## La3Ni3Ga2 (Cmcm)
r2SCAN results
net spin moment: 0.04 μ_B/atom

## CsNbN2 (Fd-3m)
r2SCAN results
elastic tensor component C11: 132 GPa
elastic tensor component C12: 89.2 GPa
elastic tensor component C44: 45.7 GPa

## La2RhSe (R-3m)
r2SCAN+rVV10 results
D(EF): 0.61 per eV per atom

## SrIrIn3Ga (Pmma)
r2SCAN results
Ga 4s orbital occupancy per atom: 1.1
mean energy of the filled gallium 4s states measured from the Fermi level: -6.67 eV
Ga 4p orbital occupancy per atom: 2.1
mean energy of the filled gallium 4p states measured from the Fermi level: -3.83 eV

## TaSb3O8 (Pc)
r2SCAN results
O 2p orbital occupancy per atom: 5.0
VBM-referenced center of mass of the occupied O 2p partial DOS: -3.03 eV

## PbRhH2F8 (C2/m)
r2SCAN+rVV10 results
Pb 6s orbital occupancy per atom: 1.9
VBM-referenced center of mass of the occupied Pb 6s partial DOS: -5.90 eV
Pb 6p orbital occupancy per atom: 0.6
VBM-referenced center of mass of the occupied Pb 6p partial DOS: -4.74 eV
Rh 4d orbital occupancy per atom: 6.6
VBM-referenced center of mass of the occupied Rh 4d partial DOS: -3.52 eV

## Ba2B10O17 (P-1)
r2SCAN shifted to the HSE06 gap results
static index of refraction (electronic only): 1.63
high-frequency dielectric constant: 2.65
refractive index n (λ = 589 nm): 1.64
Δn(λ → ∞): 0.057
optical birefringence at 589 nm: 0.059
Abbe's number: 82

## Pt2Si3 (P6_3/mmc)
r2SCAN results
Pt 5d orbital occupancy per atom: 8.9
mean energy of the filled platinum 5d states measured from the Fermi level: -5.17 eV
Si 3p orbital occupancy per atom: 2.7
mean energy of the filled silicon 3p states measured from the Fermi level: -4.86 eV

## Pr4NdN5 (I4)
r2SCAN results
electron effective mass for density of states calculations: 0.17 mₑ
effective conduction band density of states (300 K): 1.7e+18 cm^-3
energy separation between the two lowest conduction bands: 1.30 eV
effective mass of holes: 0.47 mₑ
m*_DOS,h: 1.9 mₑ
effective density of states at the valence band edge at room temperature: 6.4e+19 cm^-3

## RbAgAl2Br8 (P-3)
r2SCAN+rVV10 results
electron effective mass for density of states calculations: 0.36 mₑ
effective conduction band density of states (300 K): 5.4e+18 cm^-3
energy separation between the two lowest conduction bands: 1.43 eV
effective mass of holes: 4.2 mₑ
m*_DOS,h: 9.0 mₑ
effective density of states at the valence band edge at room temperature: 6.7e+20 cm^-3

## BaAsSe3 (P21/c)
r2SCAN+rVV10 results
As quadrupolar coupling magnitude: 5.72 MHz
maximum arsenic nuclear quadrupole resonance (NQR) frequency: 3.21 MHz

## Pb2ThF8 (C2/m)
r2SCAN+rVV10 results
calculated energy band gap: 5.60 eV

## Ni3ZnB2 (C2/m)
r2SCAN results
shortest B–B distance: 1.84 angstrom
distance between the nearest nickel and boron atoms: 2.00 angstrom
distance between the nearest zinc and boron atoms: 2.40 angstrom

## α2-Ti3Ga
r2SCAN results
ε′(633 nm): 4.0
Im(ε) at 633 nm: 24

## MgCdIn4Se8 (R3m)
r2SCAN+rVV10 results
mean Bader atomic volume of magnesium: 6.0 Å3
mean Bader atomic volume of cadmium: 22.2 Å3
mean Bader atomic volume of indium: 18.0 Å3
mean Bader atomic volume of selenium: 32.8 Å3

## CrMn2Si6 (C222)
r2SCAN results
electron effective mass me* along the c direction: 1.5 mₑ
effective mass of electrons along the crystallographic b axis: 2.2 mₑ
electron effective mass along [100]: 3.1 mₑ